CoPd9Tl2As2 [Cmm2] | PBEsol | volume: 15.8 Å³/atom
Ti2VO6 [P21] | r²SCAN+U | bulk modulus: 201 GPa